DFT results

La3Pd2Au3 (space group Cmcm) by r2SCAN meta-GGA -> reflectance (450 nm) 43 %, reflectance (550 nm) 46 %, reflectance (633 nm) 53 %, reflectance (650 nm) 53 %